Simulation summary

monolayer SnS2 on Os(0001) by r2SCAN+rVV10 with HSE06 band edges (remark: the sheet didn't stay whole; this method failed a lab check: a barrier's change between two contacts, against spectra) -> Schottky barrier to the conduction band 0.722 eV, Schottky barrier to the valence band 1.741 eV
Al$_{0.6}$Dy$_{0.4}$O$_{1.5}$ gate dielectric on 4H-SiC by r2SCAN with hybrid band edges (remark: a learned potential made the glass; this method failed a lab check: barrier for electrons; 4f levels left out) -> barrier height for electrons going from the semiconductor to the insulator 0.821 eV
Fm$\bar{3}$m ScSe(100) contact on Cc Cu$_2$SiS$_3$(010) by r2SCAN+rVV10 with HSE06 band edges (remark: this method failed a lab check: a barrier's change between two metals on one substrate) -> Schottky barrier to the conduction band 1.16 eV, Schottky barrier to the valence band 1.34 eV
Nb4N5 on 6H-SiC(0001) by r2SCAN with HSE06 band edges (remark: this method failed its lab check) -> Schottky barrier to the conduction band 0.94 eV, Schottky barrier to the valence band 1.97 eV
Fd$\bar{3}$m LuIr$_2$(100) contact on P2$_1$ HfZrO$_4$(001) [ferroelectric hafnia (100)] by r2SCAN+rVV10 with HSE06 band edges (remark: this method failed a lab check: a barrier's change between two metals on one substrate) -> Schottky barrier to the conduction band 1.36 eV, Schottky barrier to the valence band 4.36 eV
Fd$\bar{3}$m ZrW$_2$(111) contact on P$\bar{3}$m1 Ge$_2$Sb$_2$Te$_5$(0001) by r2SCAN+rVV10 with HSE06 band edges (remark: this method failed a lab check: a barrier's change between two metals on one substrate) -> Schottky barrier to the conduction band 0.05 eV, Schottky barrier to the valence band 0.28 eV
TaPd2 on Ge(001) by r2SCAN with HSE06 band edges (remark: this method failed its lab check) -> Schottky barrier to the conduction band 0.61 eV, Schottky barrier to the valence band 0.04 eV
ZrH on GaSb(001) by r2SCAN with HSE06 band edges (remark: this method failed its lab check) -> Schottky barrier to the conduction band 0.44 eV, Schottky barrier to the valence band 0.10 eV
Fm-3m Al(111) on P63/mmc BN(0001) by r2SCAN+rVV10 with HSE06 band edges (remark: this method failed a lab check: a barrier's change between two metals on one substrate) -> Schottky barrier to the conduction band 2.62 eV, Schottky barrier to the valence band 2.89 eV
Ir(111) on top of SrHfO$_3$(001) by r2SCAN+rVV10 with HSE06 band edges -> Schottky barrier to the conduction band 2.68 eV
Fm-3m TiN(100) on I-42d MgGeAs2(001) by r2SCAN+rVV10 with HSE06 band edges (remark: this method failed a lab check: a barrier's change between two metals on one substrate) -> Schottky barrier to the conduction band 1.27 eV, Schottky barrier to the valence band 0.24 eV
Fm$\bar{3}$m Al(111) contact on P$\bar{3}$m1 HfSe$_2$(0001) by r2SCAN+rVV10 with HSE06 band edges (remark: this method failed a lab check: a barrier's change between two metals on one substrate) -> Schottky barrier to the conduction band 0.20 eV, Schottky barrier to the valence band 0.80 eV
P63/mmc MnBi(10-10) on Fm-3m LaP(100) by r2SCAN+rVV10 with HSE06 band edges (remark: this method failed a lab check: a barrier's change between two metals on one substrate) -> Schottky barrier to the conduction band -0.43 eV, Schottky barrier to the valence band 0.50 eV
IrTe$_2$ in contact with 6H-SiC(0001) by r2SCAN with HSE06 band edges (remark: this method failed its lab check) -> Schottky barrier to the conduction band 1.05 eV, Schottky barrier to the valence band 1.86 eV
TaPt$_3$ in contact with H-terminated diamond(111) by r2SCAN with HSE06 band edges (remark: this method failed its lab check) -> Schottky barrier to the conduction band 4.73 eV, Schottky barrier to the valence band 0.57 eV
P6$_3$/mmc Sm(0001) contact on Fm$\bar{3}$m KCl(100) by r2SCAN+rVV10 with HSE06 band edges (remark: this method failed a lab check: a barrier's change between two metals on one substrate; 4f levels left out) -> Schottky barrier to the conduction band 1.01 eV, Schottky barrier to the valence band 5.59 eV
Fm$\bar{3}$m Ir(111) contact on Pnma Sr$_3$SiO(100) by r2SCAN+rVV10 with HSE06 band edges (remark: this method failed a lab check: a barrier's change between two metals on one substrate) -> Schottky barrier to the conduction band 0.74 eV, Schottky barrier to the valence band -0.06 eV
V in contact with diamond(111) by r2SCAN with HSE06 band edges (remark: this method failed its lab check) -> Schottky barrier to the conduction band 4.37 eV, Schottky barrier to the valence band 0.93 eV
ZrSi in contact with Si(110), with Ga segregation by r2SCAN with HSE06 band edges (remark: this method failed its lab check) -> Schottky barrier to the conduction band 0.34 eV, Schottky barrier to the valence band 0.78 eV
R-3 Pd20Te7(01-12) on Amm2 BaTiO3(100) by r2SCAN+rVV10 with HSE06 band edges (remark: this method failed a lab check: a barrier's change between two metals on one substrate) -> Schottky barrier to the conduction band 0.50 eV, Schottky barrier to the valence band 3.02 eV
WB2 on In2AsP(001) by r2SCAN with HSE06 band edges (remark: this method failed its lab check) -> Schottky barrier to the conduction band -0.25 eV, Schottky barrier to the valence band 1.00 eV
CoAl(110) on top of ZnO(10$\bar{1}$0) by r2SCAN+rVV10 with HSE06 band edges -> Schottky barrier to the conduction band -0.02 eV
Cr$_3$Si in contact with InAlAs$_2$(001) by r2SCAN with HSE06 band edges (remark: this method failed a lab check: a barrier's change between two contacts on one III–V crystal; this method failed a lab check: a barrier's change between two nitrides or other such compounds on Si or Ge) -> Schottky barrier to the conduction band 0.57 eV, Schottky barrier to the valence band 0.79 eV
NbCr$_2$ in contact with Ge(001) by r2SCAN with HSE06 band edges (remark: this method failed its lab check) -> Schottky barrier to the conduction band 0.44 eV, Schottky barrier to the valence band 0.22 eV